Calculated properties

Q: What does DFT (r2SCAN) give for Mn2B (I4/mcm) (+1% biaxial strain in the (100) plane)?
A: The density of states N(E) averaged over approximately EF ± 0.2 eV is 0.809 states/eV per atom, the total energy per atom referenced to zero strain is 3.269 meV/atom and the ⟨σ∥⟩ (tension positive) is 5.936 GPa.

Q: What does B3LYP give for tetragonal BeOsSn (I4mm)?
A: The theoretical Eg (direct) is 2.130 eV.